Simulation summary

Formula & Space group & Case & Method & Remark & Cell volume per atom [Å^3/atom] \\
\hline
MgYPdAu & F-43m & - & OFR2 & - & 19.3 \\
InHBr & Immm & - & WC & - & 26.4 \\
ilmenite-type ZnTiO3 & R-3, no. 148 & uniaxial strain ε = +0.75% along [0001] & MS-B86bl & - & 10.7 \\
In2Ga2AsSb3 & Pm & - & DFT-PBEsol & - & 29.9 \\
W2CrSe4Te2 & P3m1, no. 156 & uniaxial strain ε = -1.2% along [0001] & rVV10 & not the ground state; doubtful & 22.8 \\
La2PtAu & R-3m & - & PET-OMat-S (machine-learned potential) & - & 28.9 \\
Sc2InAlN4 & C2/m, no. 12 & - & DFT-r2SCAN & - & 11.0 \\
Pt3Rh & Pm-3m, no. 221 & - & HSE12s+SOC & - & 14.6 \\